Pt4Si in P4/nmm, no. 129 | r2SCAN, from the optical spectrum | free-carrier plasma energy 5.49 eV
Sc3Mg2Tc in Cmmm | revTPSS | formation enthalpy -0.13 eV/atom
MgSiN2 in Pna2_1, no. 33, temperature: 300 | Boltzmann equation in PET-MAD, on a structure that the potential relaxed and DFT didn't | average lattice thermal conductivity at room temperature from the Boltzmann transport equation with a machine-learned potential 48.55 W m-1 K-1 | MLIP-BTE lattice thermal conductivity κL in the best-conducting direction at room temperature 49.79 W m-1 K-1 | smallest principal value of the MLIP-based BTE lattice thermal conductivity tensor at room temperature 46.28 W m-1 K-1 | max-to-min anisotropy ratio of the phonon thermal conductivity at room temperature from BTE calculations with a machine-learned force field 1.08 | average lattice thermal conductivity without isotope scattering at room temperature from the Boltzmann transport equation with a machine-learned interatomic potential 50.60 W m-1 K-1 | mode-averaged relative phonon linewidth ⟨Γ/ω⟩ (MLFF + BTE, 300 K) 0.50 %
CoScSi in Pnma, no. 62 | r²SCAN | formation enthalpy -0.79 eV/atom
MnZr2Se4 in C2/m | HSE | computed energy band gap 0.00 eV
grossular (Al2Ca3Si3O12) | r²SCAN | formation enthalpy -3.31 eV/atom [expt.: formation enthalpy -6632.8 kJ/mol (grossular, 298 K, calorimetry)]
ZnH2Se2O8 in P2_1/c, no. 14 | r2SCAN+rVV10 | bulk modulus B 41 GPa
SnCuCa in Imm2, no. 44 | r2SCAN, from the optical spectrum | free-carrier plasma energy 3.16 eV